Calculations on the (010) surface of SrRh2Bi2 (P21/m) (9.5 Å film) with MS0 (remark: doubtful: it includes the strain energy of another functional's geometry) yield a surface energy of 0.75 J/m².

Calculations on the (110) surface of Zr2AuAg (P4/mmm) (8.6 Å film) with HSEsol+SOC (remark: doubtful: it includes the strain energy of another functional's geometry) yield a surface energy of 1.57 J/m².